DFT results

Formula	Space group	Case	Functional	Remark	Result
Mg + Ti system (two neutral atoms in free space)	-	lowest electronic state found	scalar-relativistic r2SCAN	-	highest occupied orbital eigenvalue εH at 0.45 Å -5.45 eV; highest occupied orbital eigenvalue εH at 0.5 Å -5.25 eV; highest occupied orbital eigenvalue εH at 0.6 Å -4.91 eV; highest occupied orbital eigenvalue εH at 0.7 Å -4.54 eV; highest occupied orbital eigenvalue εH at 0.8 Å -3.54 eV; highest occupied orbital eigenvalue εH at 0.9 Å -3.67 eV
surface decomposition of CH3CH(CH3)OH* to CH3CH(CH3)O* + H* on the Al termination of Al3Ti(110)	-	-	r2SCAN+rVV10//rev-vdW-DF2	the same calculation in rev-vdW-DF2 missed its lab check	reaction barrier measured from the adsorbed reactant 0.68 eV; TS energy vs. gas-phase reactant -0.24 eV
O2(ads) → 2 O(ads) on mixed-terminated (Ni/Si) NiSi(111)	-	-	rev-vdW-DF2	not checked against measurements	reaction energy relative to isolated adsorbed species, without coadsorbate interactions -4.27 eV
indium gallium zinc oxide	P2/m	Ga-site Re, Ga and Zn ordered in rows, charge +3, spin 1/2, about Cs symmetry, nucleus: Re with 5 O at 1.79 to 2.08 Å, part of the defect and with the most spin	PBEsol on HSE06 geometries	transition-metal guests' couplings missed their lab check; the orbital term is left out, and may be large	axial ¹⁸⁷Re hyperfine coupling b (A∥ = a + 2b) -207 MHz